Computed values

Rh5Y2Sb2 (space group P4/mmm) was studied in DFT-r2SCAN, where its interband contribution to ε2 at 0.5 eV equals 56, its interband contribution to ε2 at 0.75 eV equals 41, its interband contribution to ε2 at 1 eV equals 48, its interband contribution to ε2 at 1.25 eV equals 36, its interband contribution to ε2 at 1.5 eV equals 34 and its interband contribution to ε2 at 2 eV equals 22.
ordered Mg0.5Zn2.5Ga (space group Immm) was studied in DFT-r2SCAN, where its interband contribution to ε2 at 0.5 eV equals 89, its interband contribution to ε2 at 0.75 eV equals 59, its interband contribution to ε2 at 1 eV equals 47, its interband contribution to ε2 at 1.25 eV equals 42, its interband contribution to ε2 at 1.5 eV equals 42 and its interband contribution to ε2 at 2 eV equals 30.
IrYC2 (space group Amm2) was studied in DFT-r2SCAN, where its interband contribution to ε2 at 0.5 eV equals 3.9, its interband contribution to ε2 at 0.75 eV equals 11, its interband contribution to ε2 at 1 eV equals 16, its interband contribution to ε2 at 1.25 eV equals 9.5, its interband contribution to ε2 at 1.5 eV equals 8.0 and its interband contribution to ε2 at 2 eV equals 12.
AgMgSr2 (space group P4/mmm) was studied in DFT-r2SCAN, where its interband contribution to ε2 at 0.5 eV equals 56, its interband contribution to ε2 at 0.75 eV equals 25, its interband contribution to ε2 at 1 eV equals 8.7, its interband contribution to ε2 at 1.25 eV equals 4.5, its interband contribution to ε2 at 1.5 eV equals 3.8 and its interband contribution to ε2 at 2 eV equals 9.2.
Ru5ScY4 (space group P4/mmm) was studied in DFT-r2SCAN, where its interband contribution to ε2 at 0.5 eV equals 27, its interband contribution to ε2 at 0.75 eV equals 9.7, its interband contribution to ε2 at 1 eV equals 5.0, its interband contribution to ε2 at 1.25 eV equals 7.8, its interband contribution to ε2 at 1.5 eV equals 8.5 and its interband contribution to ε2 at 2 eV equals 11.
Within DFT-r2SCAN, ZnSr2SbO6 (space group R-3) is found to have an interband contribution to ε2 at 3 eV of 0.05 and an interband contribution to ε2 at 5 eV of 1.0.
Y6InAs2Se3 (space group C2/m) was studied in r²SCAN+rVV10, where its interband contribution to ε2 at 3 eV equals 7.5 and its interband contribution to ε2 at 5 eV equals 7.3.
Within DFT-r2SCAN, Fe3Ge (space group I4/mmm) is found to have an interband contribution to ε2 at 3 eV of 16 and an interband contribution to ε2 at 5 eV of 7.5.
LaFeSn3 (space group I4mm) was studied in DFT-r2SCAN, where its interband contribution to ε2 at 0.5 eV equals 34, its interband contribution to ε2 at 0.75 eV equals 29, its interband contribution to ε2 at 1 eV equals 36, its interband contribution to ε2 at 1.25 eV equals 37, its interband contribution to ε2 at 1.5 eV equals 31 and its interband contribution to ε2 at 2 eV equals 23.
Within r²SCAN+rVV10, BaTeSe (space group Imm2) is found to have an interband contribution to ε2 at 0.5 eV of 0.21, an interband contribution to ε2 at 0.75 eV of 0.19, an interband contribution to ε2 at 1 eV of 2.1, an interband contribution to ε2 at 1.25 eV of 1.5, an interband contribution to ε2 at 1.5 eV of 1.0 and an interband contribution to ε2 at 2 eV of 1.5.
Within DFT-r2SCAN, Ba6Cd2In (space group Fmmm) is found to have an interband contribution to ε2 at 0.5 eV of 43, an interband contribution to ε2 at 0.75 eV of 30, an interband contribution to ε2 at 1 eV of 19, an interband contribution to ε2 at 1.25 eV of 16, an interband contribution to ε2 at 1.5 eV of 16 and an interband contribution to ε2 at 2 eV of 8.4.
Within DFT-r2SCAN, GaRh5Mg2B2 (space group P4/mbm) is found to have an interband contribution to ε2 at 0.5 eV of 60, an interband contribution to ε2 at 0.75 eV of 44, an interband contribution to ε2 at 1 eV of 28, an interband contribution to ε2 at 1.25 eV of 17, an interband contribution to ε2 at 1.5 eV of 16 and an interband contribution to ε2 at 2 eV of 16.
Pt2Mg3Sc3 (space group P-62m) was studied in DFT-r2SCAN, where its interband contribution to ε2 at 0.5 eV equals 89, its interband contribution to ε2 at 0.75 eV equals 69, its interband contribution to ε2 at 1 eV equals 37, its interband contribution to ε2 at 1.25 eV equals 28, its interband contribution to ε2 at 1.5 eV equals 25 and its interband contribution to ε2 at 2 eV equals 15.
PtPd2LaGe (space group I4mm) was studied in DFT-r2SCAN, where its interband contribution to ε2 at 3 eV equals 14 and its interband contribution to ε2 at 5 eV equals 6.6.
Within DFT-r2SCAN, Zn12RuMg6 (space group R-3) is found to have an interband contribution to ε2 at 3 eV of 13 and an interband contribution to ε2 at 5 eV of 3.5.
Within DFT-r2SCAN, Rh2PdTe4 (space group C2/m) is found to have an interband contribution to ε2 at 3 eV of 10 and an interband contribution to ε2 at 5 eV of 6.5.
Within DFT-r2SCAN, MoW14Zr (space group Cmmm) is found to have an interband contribution to ε2 at 0.5 eV of 49, an interband contribution to ε2 at 0.75 eV of 29, an interband contribution to ε2 at 1 eV of 29, an interband contribution to ε2 at 1.25 eV of 33, an interband contribution to ε2 at 1.5 eV of 32 and an interband contribution to ε2 at 2 eV of 25.
InSr2Ge2 (space group P4/mbm) was studied in DFT-r2SCAN, where its interband contribution to ε2 at 0.5 eV equals 29, its interband contribution to ε2 at 0.75 eV equals 34, its interband contribution to ε2 at 1 eV equals 26, its interband contribution to ε2 at 1.25 eV equals 22, its interband contribution to ε2 at 1.5 eV equals 19 and its interband contribution to ε2 at 2 eV equals 19.
MoTaC (space group C2/m) was studied in DFT-r2SCAN, where its interband contribution to ε2 at 3 eV equals 20 and its interband contribution to ε2 at 5 eV equals 14.
Ru5Zr2ScB2 (space group P4/mbm) was studied in DFT-r2SCAN, where its interband contribution to ε2 at 0.5 eV equals 83, its interband contribution to ε2 at 0.75 eV equals 60, its interband contribution to ε2 at 1 eV equals 32, its interband contribution to ε2 at 1.25 eV equals 26, its interband contribution to ε2 at 1.5 eV equals 19 and its interband contribution to ε2 at 2 eV equals 17.
Pd3Y (space group P6_3/mmc) was studied in DFT-r2SCAN, where its interband contribution to ε2 at 0.5 eV equals 35, its interband contribution to ε2 at 0.75 eV equals 25, its interband contribution to ε2 at 1 eV equals 22, its interband contribution to ε2 at 1.25 eV equals 20, its interband contribution to ε2 at 1.5 eV equals 16 and its interband contribution to ε2 at 2 eV equals 16.
Zr4AgS8 (space group R-3m) was studied in DFT-r2SCAN, where its interband contribution to ε2 at 0.5 eV equals 0.54, its interband contribution to ε2 at 0.75 eV equals 0.15, its interband contribution to ε2 at 1 eV equals 0.01, its interband contribution to ε2 at 1.25 eV equals 0.06, its interband contribution to ε2 at 1.5 eV equals 0.09 and its interband contribution to ε2 at 2 eV equals 1.9.
Within DFT-r2SCAN, Ga8Rh3Dy3 (space group Immm) is found to have an interband contribution to ε2 at 0.5 eV of 51, an interband contribution to ε2 at 0.75 eV of 44, an interband contribution to ε2 at 1 eV of 36, an interband contribution to ε2 at 1.25 eV of 25, an interband contribution to ε2 at 1.5 eV of 22 and an interband contribution to ε2 at 2 eV of 21.
Within DFT-r2SCAN, CoSc2 (space group I4/mcm) is found to have an interband contribution to ε2 at 3 eV of 13 and an interband contribution to ε2 at 5 eV of 5.5.